First-principles data

Calculations on the elementary step CH$_{3}$C(O)$_{2}$CHC(CH)O* + * → CH$_{3}$C(O)$_{2}$CHC(C)O* + H* on Rh(100) with rev-vdW-DF2 (remark: this method missed its lab check) yield an activation energy (E$_{a}$) relative to the adsorbed reactant state of 0.69 eV.
With optB88-vdW//rev-vdW-DF2, we obtain for CH$_{3}$CH$_{2}$OH* → CH$_{3}$CH$_{2}$O* + H* on Mo(110) precovered with 1.8 CH$_{2}$CHCHCH$_{2}$/nm² (A = 1.12 nm²) (remark: the same calculation in rev-vdW-DF2 missed its lab check on clean surfaces' barriers; the layer has a lower arrangement that the search missed) an activation energy (E$_{a}$) relative to the adsorbed reactant state of 0.30 eV, a reverse barrier height, E$_{b}$,rev, from products at infinite separation on the surface of 1.98 eV and a transition-state destabilization relative to the clean surface, both energies referenced to the gas (positive = less stable) of 0.10 eV.